dimerized diamond(100)-(2×1) surface with a full monolayer of H, one per dimer atom, etch step Cl2(g) → 2 Cl (near the surface, with no covalent bond to it), with none of the surface's bonds parted (the first reaction of Cl2 near the C-C dimer bond of (*C)2(*CH)CH), 1.01 nm² supercell by transition-state theory on r²SCAN+rVV10 (remark: this method missed its lab check on barriers; a spin crossing wasn't calculated; another bond may react more easily; its electronic state is in doubt) → log10 of the reaction rate per free site (s⁻¹) from the gas at 1 Torr and 25 °C -15.7, log10 of the reaction rate per free site (s⁻¹) from the gas at 1 Torr and 250 °C -7.4, log10 of the reaction rate per free site (s⁻¹) from the gas at 1 Torr and 600 °C -2.9, log10 of the first-order rate constant in s⁻¹ for reaction of the adsorbed reactant at 25 °C -9.3, log10 of the first-order rate constant in s⁻¹ for reaction of the adsorbed reactant at 250 °C 0.0
Ga2O3 (R-3c), corundum structure, uniaxial tension along [10-10], all other stress components relaxed by PBEsol (remark: the same calculation in r2SCAN missed its lab check) → ideal tensile strength σ_ideal at the first Cauchy stress maximum 16.4 GPa
As2Se3 (C2/m), Au interstitial by r²SCAN+rVV10 with HSE06 band edges (remark: a lower state may be missing; unreliable, as a larger cell changes the relaxation energy greatly; this method missed its lab check on levels) → Franck–Condon shift for electron capture at charge 0 0.42 eV
amorphous Ta2O5 with 4.7 OH groups/nm², Ta atom (in C8H24N4Ta; bonded to 4 N, and to 2 O of the surface) of the adsorbed product of the step O-H* + Ta(NMe2)5 → O-Ta(NMe2)4* + HNMe2, coverage 0.79 × 10¹⁴ cm⁻² by HSE06 ΔSCF on r²SCAN+rVV10 geometries (remark: its lab check passed, but had no case like this; one small patch, and a learned potential made the glass; the surface is metastable, as it has a lower form; the product may have lower forms; less sure for a transition metal in a compound) → XPS chemical shift of Ta 4f7/2 from the substrate component -1.81 eV
AlN, Mg replacing Al next to Sc replacing Al, net charge -1 e by r2SCAN (remark: such values missed their lab check, which had only other elements) → Al 2p ΔBE (initial state, defective minus perfect crystal, 2-atom average at 2.7 Å from the defect center) -0.66 eV, initial-state Al 2p core-level binding energy shift relative to the pristine crystal for an atom 3.7 Å from the defect center -0.39 eV, initial-state Al 2p core-level binding energy shift relative to the pristine crystal for an atom 4.1 Å from the defect center -0.62 eV, Al 2p ΔBE (initial state, defective minus perfect crystal, 2-atom average at 4.4 Å from the defect center) -0.56 eV
amorphous InGaZnO4 with 6.9 OH/nm², band of the bend of OH bonded to two Zn (mixed with the twist of SiH2 bonded to two O; torsion of OH bonded to Si; the higher in wavenumber of 2 such; one mode per cell) at the reacting site after the step O-SiH2(NEt2)* + H2O → O-SiH2(OH)* + HNEt2 (earlier: SiH2(NEt2)2 binds at O-H and loses NEt2 as HNEt2), 1.2 nm² surface cell by PBEsol (remark: not checked against measurements; one small patch, and a learned potential made the glass; the product may have lower forms) → infrared intensity I_⊥ (per cell, field perpendicular to the surface plane) 12 km/mol
reaction cyclo[CH(SiI2)CHCHCHCH]* → (Cp)* + SiI2* on Si-terminated Mo5Si3(110) by rev-vdW-DF2 → d(Si–C) at the transition state for the bond being cleaved 2.62 angstrom, magnitude of the TS imaginary frequency with the slab atoms held fixed 211 1/cm, q_ads(TS), net Bader charge -1.25 e, ZPE correction to the forward barrier -0.04 eV
HfN (Fm-3m), random substitution of hafnium by copper, 6% of Hf sites, equivalent to 2.9 per 100 total lattice sites by LDA on PBEsol geometries → DOS at E_F 0.28 states/(eV atom)
aqueous [B(C2H3O2)2(OH)(H2O)], tetrahedral, singlet, ligand bound by 2 carboxyl O; ligand, in any protonation state: acetate by B3LYP-D4/C-PCM with no outer waters → bond length r(O-H) at the H bearing the most positive charge 0.975 angstrom, vibrational ZPE 387.8 kJ mol⁻¹, coordination number of B 4
the reaction Ru(EtCp)(dmpd)* → Ru(EtCp)* + dmpd* on Ru(10-15) precovered with 5.9 O per nm², 1.69 nm² cell, dmpd: 2,4-dimethylpentadienyl by harmonic transition-state theory on rev-vdW-DF2 (remark: this method missed its lab check on clean surfaces' barriers; the layer rearranges into a higher form than its reference, and a lower one may exist; the barrier may be far too high, as the path may not begin at the reactant's lowest pose; the search may have missed a lower arrangement of the layer; may be too fast, as any rise to the separated fragments isn't counted) → log10 of the forward rate coefficient in s⁻¹ at 200 °C 4.1, log10 of the forward rate coefficient in s⁻¹ at 300 °C 5.6, log10 of the forward rate coefficient in s⁻¹ at 400 °C 6.7
Ga-Zn-O in the amorphous phase (Ga:Zn at. ratio 2:1), Ga atom (bonded to 4 O; 2.88 Å from the defect) at interstitial H (charge -1; as H on metal; nearest metals Zn at 1.6 Å, Ga at 1.9 Å, Ga at 2.9 Å, Ga at 2.9 Å and Ga at 3.0 Å) by LAK on r²SCAN geometries (remark: such values missed their lab check; a learned potential made the glass; usually not the lowest form at this charge; the sign means little, as η is near 1) → gallium-71 quadrupolar coupling C_Q -15.1 MHz
polar orthorhombic (Pca21) HfO2 with Ti on 12.5% of the cation sites, film orientation (111), biaxial strain +2%, one Hf28Ti4O64 SQS, switching path: uniform, polar ↔ spacer layer swap by r²SCAN+rVV10 (remark: this method missed its lab check; real films switch at far lower fields) → theoretical intrinsic coercivity from the steepest slope of the polarization-reversal path, forward 7.9 MV/cm, intrinsic coercive field from the maximum slope of the switching path, backward 7.5 MV/cm
HfZrO4 (Pc), Au on Hf's site, net spin 0 μB at charge -1 and 1 μB at charge -2 by HISS (remark: this method missed its lab check) → transition level ε(−/2−) measured from the VBM 3.50 eV, transition level ε(−/2−) measured down from the CBM 2.99 eV
3C-SiC, Al replacing Si next to B replacing C, 3C, charge state -1, S = 1/2, approx. C_3v symmetry by PBEsol on HSE06 geometries → total spin-up minus spin-down population of the Al atoms 0.13 electrons, total spin-up minus spin-down population of the B atoms 0.41 electrons, total spin-up minus spin-down population of the C atoms 0.35 electrons, total spin-up minus spin-down population of the Si atoms 0.10 electrons
reaction Ni(CH2CHCH2)(Cp)* → Ni(cyclo[CCHCHCHCH])(CH2CHCH2)* + H* on Al/Ni-terminated NiAl(110) precovered with 10.7 H per nm², supercell area of 0.94 nm² by harmonic transition-state theory on optB88-vdW//rev-vdW-DF2 (remark: the same calculation in rev-vdW-DF2 missed its lab check on clean surfaces' barriers; may be too fast, as any rise to the separated fragments isn't counted) → log10 of the forward rate coefficient in s⁻¹ at 200 °C 1.6, log10 of the forward rate coefficient in s⁻¹ at 300 °C 3.4, log10 of the forward rate coefficient in s⁻¹ at 400 °C 4.6, log10 of the unblocked reaction probability per gas-surface encounter at 300 °C (no blocking by the layer) -7.9
ferroelectric Pca21-phase Hf0.5Zr0.5O2 with uncompensated V_O (3.12% of O sites), coherent with the (111) plane of the polar phase at +2% biaxial strain, in its own most stable orientation, one SQS supercell (Hf16Zr16O62) by HSE06 on r²SCAN+rVV10 geometries (remark: not checked against measurements) → total energy relative to the ferroelectric orthorhombic (Pca2_1) film 0.0 meV per formula unit
amorphous multicomponent oxide with In, Ga and Zn cations in a mole ratio of 3:1:1, In atom (neighbours O at 2.09, 2.11, 2.12, 2.16, 2.19 and 2.29 Å; nearest metal Zn at 3.25 Å; 2.58 Å from the defect) at interstitial H (charge +1; as a hydroxyl; nearest metals In at 2.6 Å, In at 2.6 Å, In at 2.6 Å, Ga at 2.7 Å and In at 2.8 Å) by HSE06 on r²SCAN geometries (remark: such values missed their lab check, which had only other elements; a learned potential made the glass; includes a lasting rearrangement of the glass) → ¹¹⁵In NQCC (C_Q) -154 MHz, asymmetry parameter of the nuclear quadrupole interaction 0.68
the reactant complex of the gas-phase ligand exchange Nb(CH3O)5 + Zn(C2H5)2 → Nb(C2H5)(CH3O)4 + Zn(C2H5)(CH3O), singlet by r²SCAN-D4//ωB97X-D3(BJ) (remark: not checked against measurements) → H(298 K) − ΣH(free reactants, 298 K) -47.2 kJ mol⁻¹
gas-phase protolysis Hf(N(CH3)2)3Cp + HCOOH → Hf(N(CH3)2)3(HCOO) + CpH by transition-state theory with Eckart tunneling on PBE0-D3(BJ)//ωB97X-D3(BJ) (remark: the same calculation in ωB97M-V missed its lab check on rates; part of the path wasn't followed, so the barrier may be higher) → log10 k at 100 °C (high-pressure limit, k in cm³ molecule⁻¹ s⁻¹) -20.9, log10 k at 200 °C (high-pressure limit, k in cm³ molecule⁻¹ s⁻¹) -19.8, log10 k at 300 °C (high-pressure limit, k in cm³ molecule⁻¹ s⁻¹) -19.0, log10 k at 400 °C (high-pressure limit, k in cm³ molecule⁻¹ s⁻¹) -18.4
In-Zn-O in the amorphous phase (In:Zn at. ratio 1:2), O atom (bonded to 4 Zn; 3.71 Å from the defect) at interstitial H (charge -1; as a hydroxyl; nearest metals Zn at 2.5 Å, Zn at 2.7 Å, In at 2.8 Å, Zn at 2.8 Å and In at 3.1 Å) by r2SCAN (remark: such values missed their lab check; a learned potential made the glass; it may ionize in a larger cell; metals trap two of the electrons, and in HSE06 such forms are almost never as stable as charge +1; includes a lasting rearrangement of the glass) → ¹⁷O C_Q -1.16 MHz, asymmetry parameter of the nuclear quadrupole interaction 0.82
amorphous Ga-Zn oxide (Ga:Zn = 5:1), O atom (bonded to 2 Ga and 1 Zn; 3.60 Å from the defect) at interstitial H (charge -1; as a hydroxyl; nearest metals Zn at 2.5 Å, Ga at 2.5 Å, Zn at 2.6 Å, Ga at 2.8 Å and Ga at 3.0 Å) by r2SCAN (remark: not checked against measurements; a learned potential made the glass; metals trap two of the electrons; without the cell's charged background, about 0.2 eV higher per unit of positive charge; with the core hole its sign may differ) → initial-state oxygen 1s core-electron binding energy minus its mean value in the film without defects -0.12 eV, defect-induced initial-state shift in the O 1s binding energy of the same atom -0.10 eV
wurtzite ZnO (P63mc), N on O's site, charge +1, 2 unpaired electrons, no free-carrier scattering, 1e20 defects/cm³ by PBEsol (partly with r²SCAN force constants) + T-matrix and Boltzmann transport (remark: the same calculation in r2SCAN missed its lab check on dopants that give free carriers; leaves out scattering by the defect's spin or reorientation; from a small supercell, whose images affect the defect strongly; the longest shear waves are probably too slow; sensitive to a small gap between the defect's levels) → average phonon-defect scattering rate at 0.5 THz due to the mass difference only 1.1e-05 ns⁻¹, average phonon-defect scattering rate at 1 THz due to the mass difference only 0.00016 ns⁻¹
GaAs, O replacing As next to a Ga-site vacancy, charge 0, C3v symmetry, local vibrational mode: the only one, 2-fold degenerate by PBEsol at r²SCAN's lattice (remark: another spin is lower in r2SCAN) → harmonic wavenumber for a supercell of 64 lattice sites with single-k-point sampling 404 1/cm
interstitial Cu near the interface of SiO2 on Si(001) (model 2), 2.7 Å into the Si from interface 1, bonded to 1 O + 6 Si at charge +1, bonded to 1 O + 1 Si at charge -1 by TASK (remark: one site in one model; a metastable level in HSE06; includes a wider rearrangement of the stack; its depth differs with its charge) → (0/-1) charge transition level above the Si VBM 0.65 eV